First-principles data

ZrCl4/r-SnO2(110) (clean), molecular adsorption, coverage 0.78 nm⁻²
functional: r²SCAN+rVV10
remark: partly dissociated, with a bond stretched by over 18%; at best metastable, as a reacted form is lower in r2SCAN+rVV10
shortest bond from adsorbate Cl to surface Sn: 2.47 Å
shortest bond from adsorbate Zr to surface O: 2.11 Å
largest Zr-Cl bond length change upon adsorption: 0.427 Å